Calculated properties

Task: estimate the DFT (r2SCAN) result for ZrPtSi in Pnma, #62.
Answer: minimum site-exchange energy of two unlike atoms 2.73 eV